First-principles data

r2SCAN predicts that a neutral hydrogen interstitial (H$_{\mathrm{i}}$) in Hf$_3$TiO$_8$ (I$\bar{4}$2m, no. 121) (24-atom cell, μ$_i$ = μ$_i$(pure element)) (remark: doubtful: it includes the strain energy of another functional's geometry) has an E$_f$ of 2.0 eV.